With GGA-PBEsol, we obtain for trigonal NiPd$_{4}$Co$_{5}$ [#156] (remark: doubtful) a density of states N(E) averaged over approximately E$_{F}$ ± 0.2 eV of 0.994 states/eV per atom and a spin polarisation near the Fermi level of -67.29 %.
Calculations on tetragonal GaPt$_{6}$Ge [#121] with r2SCAN+SOC yield a density of states N(E) averaged over approximately E$_{F}$ ± 0.2 eV of 0.545 states/eV per atom.
Calculations on hexagonal Ga$_{2}$InAu$_{2}$ [#194] with rev-vdW-DF2 yield a density of states N(E) averaged over approximately E$_{F}$ ± 0.2 eV of 0.345 states/eV per atom.
With rMS-RPBEl, we obtain for tetragonal InNi$_{2}$Pd [#119] a density of states N(E) averaged over approximately E$_{F}$ ± 0.2 eV of 1.357 states/eV per atom and an average v$_{F}$ of 2.036 10⁵ m/s.
With optB88-vdW, we obtain for tetragonal Ga$_{6}$PdBa [#123] (+2% biaxial strain in the (001) plane) a density of states N(E) averaged over approximately E$_{F}$ ± 0.2 eV of 0.384 states/eV per atom.
With WC, we obtain for monoclinic Pt$_{4}$WMo [#12] (+1.6% biaxial strain in the (100) plane) a density of states N(E) averaged over approximately E$_{F}$ ± 0.2 eV of 0.603 states/eV per atom.
Calculations on Ni5CdAs [P4/mmm] with GGA-PBEsol yield a density of states N(E) averaged over approximately E$_{F}$ ± 0.2 eV of 0.884 states/eV per atom.
With LDA, we obtain for orthorhombic Nb$_{2}$HfP [#63] a density of states N(E) averaged over approximately E$_{F}$ ± 0.2 eV of 0.465 states/eV per atom.
Calculations on cubic Mn$_{4}$NbTi [#216] with LDA+SOC yield a density of states N(E) averaged over approximately E$_{F}$ ± 0.2 eV of 1.597 states/eV per atom, a maximum local spin moment of 0.524 μB and a largest orbital moment magnitude on any atom of 0.008 μB.
With PBEsol+SOC, we obtain for tetragonal CuAg$_{2}$Ta [#123] a density of states N(E) averaged over approximately E$_{F}$ ± 0.2 eV of 0.557 states/eV per atom and an average v$_{F}$ of 5.170 10⁵ m/s.
Calculations on tetragonal Sn$_{2}$Ni$_{3}$Sb [#123] with LDA (remark: doubtful) yield a density of states N(E) averaged over approximately E$_{F}$ ± 0.2 eV of 0.458 states/eV per atom.
Calculations on MnNi4 [I4/m] with HSE12 yield a density of states N(E) averaged over approximately E$_{F}$ ± 0.2 eV of 0.250 states/eV per atom, a spin polarisation near the Fermi level of -21.26 % and a maximum local spin moment of 3.967 μB. Measurements on Ni0.8Mn0.2 (alloy) find an ordered moment of 0.98 μB (for Mn, 96 K, in 20 kOe field, neutron diffuse scattering).
With r2SCAN+SOC, we obtain for Ni2CuSn [Fm-3m] (-1% biaxial strain in the (111) plane) a density of states N(E) averaged over approximately E$_{F}$ ± 0.2 eV of 0.512 states/eV per atom, an average v$_{F}$ of 6.494 10⁵ m/s, an energy difference ΔE with respect to the unstrained lattice of 2.641 meV/atom and an average of the two in-plane principal stresses (tension taken as positive) of -3.358 GPa.
Calculations on Al4As3N [Pm-3m] (on the lattice of Ga4As3N) with HSE (remark: doubtful) yield a density of states N(E) averaged over approximately E$_{F}$ ± 0.2 eV of 0.232 states/eV per atom.
With HSE, we obtain for tetragonal Al$_{2}$PtNi [#123] (+3% shear strain between [100] and [001]) a density of states N(E) averaged over approximately E$_{F}$ ± 0.2 eV of 0.271 states/eV per atom, an average v$_{F}$ of 9.846 10⁵ m/s, an energy difference ΔE with respect to the unstrained lattice of 3.884 meV/atom and a shear stress of 3.209 GPa.
With vdW-DF2, we obtain for ZrAl3-type Pd3In [I4/mmm] (remark: doubtful: the average over energy may be far from the value at the Fermi level itself, and can even change the other way) a density of states N(E) averaged over approximately E$_{F}$ ± 0.2 eV of 0.361 states/eV per atom.